Computed values

compound; symmetry; system; functional; remark; result
SnGaCa; P6₃/mmc; r²SCAN geometry; r²SCAN + Boltzmann transport with a constant mean free path; "this method missed its lab check; a component's sign depends on the scattering that is assumed"; "low-field Hall coefficient R0 for H ∥ a at T = 295 K -40.1 ×10⁻¹⁰ m³/C; ordinary Hall coefficient R0 in the low-field limit (T = 295 K, H ∥ c, negative for electrons) -28.0 ×10⁻¹⁰ m³/C; directionally averaged low-field Hall coefficient R0 at T = 295 K -36.0 ×10⁻¹⁰ m³/C"
Si dangling bond (backed by two Si and one Ge) with added OH near the interface of HfO2/SiO2 on Si0.75Ge0.25(001) strained to Si; -; 0.5 Å below interface 1 on the Si₀.₇₅Ge₀.₂₅ side, top SiO₂/Si₀.₇₅Ge₀.₂₅(001) interface; r2SCAN; "one site in one model; the site was built around H, so may be tight; a lower structure may be missing; not checked against measurements"; "passivation reaction energy (negative if exothermic) exchanging atoms with O2 molecules and H2 molecules (Fermi level at mid-gap of Si0.75Ge0.25) -4.29 eV; passivation reaction energy (negative if exothermic) from H2O, releasing 1/2 H2 (Fermi level at mid-gap of Si0.75Ge0.25) -1.80 eV"
2H-MoTe2; P63/mmc; Ge on Te's site; DD-RSH-CAM; -; "closest germanium–molybdenum distance, charge state 0 2.52 Å; distance of the Ge atom from the lattice site, charge 0 0.65 Å"
Al₂Cu; I4/mcm; free-standing (100) slab, 1.7 nm thick,, 17 atomic planes thick, aluminum outermost on each side, initially 1.09 Å from the aluminum plane beneath; PBEsol on rescaled r²SCAN geometries; not checked against measurements; "excess energy with respect to bulk at 0 K with metallic aluminum as the reference for surplus atoms 0.137 eV/atom; E_excess/A_nominal at 0 K (surplus atoms vs. metallic Al) 1.29 J m⁻²"
180-degree domain wall lying in (010) in ferroelectric Pca21 HfO₂; -; locally Pbca wall with reversed tetragonal pattern and polar layers in register, biaxial strain +1% across the polar axis; r²SCAN+rVV10; not checked against measurements; "σDW -16.9 mJ/m²; barrier for the whole domain wall to move one step, with oxygen crossing the cation plane 248.1 mJ/m²; change in polarisation across the wall, with O crossing the cation plane 138.1 μC/cm²; expansion normal to the domain wall -3 pm"
InGaZnO₄ in a low-density amorphous state at 5.53 g/cm³; -; "O atom (bonded to 2 In and 1 Ga; to 3 In and 1 Ga without the defect; 3.55 Å from the defect) at interstitial H (charge -1; as a hydroxyl; nearest metals Zn at 2.5 Å, Ga at 2.6 Å, In at 2.7 Å, Zn at 2.8 Å and Ga at 3.0 Å)"; r2SCAN; "such values missed their lab check; a learned potential made the glass; the structure isn't a minimum in HSE06; metals trap two of the electrons, and in HSE06 such forms are almost never as stable as charge +1; includes a lasting rearrangement of the glass"; "electric quadrupole coupling constant C_Q of the O-17 nucleus -3.11 MHz; ηQ 0.89"
beta-Ga₂O₃; C2/m; copper interstitial, defect charge +1, conc. 1E20 cm-3, temp. 300 K, relaxation-time approx., w/o free-carrier scattering; PBEsol (partly with r²SCAN force constants) + T-matrix and Boltzmann transport; "the same calculation in r2SCAN missed its lab check on dopants that give free carriers; the defect's scattering is probably a little low"; "phonon frequency at 50% thermal conductivity accumulation 2.1 THz; phonon mean free path Λ corresponding to a normalized cumulative thermal conductivity of 50% 71 nm"
atomic O adsorbed on β-Si3N4(0001) with 6.0 F and 6.0 NH per nm²; -; 0.67/nm² coverage; r²SCAN+rVV10; "not checked against measurements; a bond of the surface opens"; "adsorbate binding energy Eb (more negative = stronger binding) -2.44 eV; adsorption energy with respect to 1/2 O₂(g) 0.39 eV"